First-principles data

formula	case	functional	remark	result
OH-terminated amorphous HfO2 (6.7 OH nm⁻²)	O atom (in CH4AlO; bonded to H and Al, and to Hf of the surface; accepting an H bond from O, donating an H bond to O) of the adsorbed product of the step O-AlMe2* + H2O → O-AlMe(OH)* + CH4 (earlier: AlMe3 monomer binds at O-H and loses Me as CH4), adsorption density 0.84 nm⁻²	r²SCAN on r²SCAN+rVV10 geometries	one small patch, and a learned potential made the glass; the product may have lower forms	Bader atomic charge q(O) in the electronic ground state -1.47 e; O Bader charge (core-hole state, incl. hole charge) -0.88 e; core-hole-induced increase in the adsorbate's Bader electron count (overestimates CT) 0.21
monoclinic ZrO2	N–Ti defect pair (N_O–Ti_Zr), net charge -1, at the O lattice position having 4 Zr atoms 2.15 to 2.27 Å away	DFT (r2SCAN)	-	q_Bader(O) for one atom 4.7 Å from the defect center -1.30 e